[GGA-PBEsol] rock-salt ErAs, (110) facet, 4.0 Å film (remark: not the ground state; doubtful): electronic density of states near the Fermi level (within about 0.2 eV) = 2.253 states/eV per atom, spin polarization near the Fermi level = -74.20 %
[r²SCAN] In2Ga4SeS5, free-standing 2D crystal (remark: doubtful): CBM depth below vacuum = 4.2 eV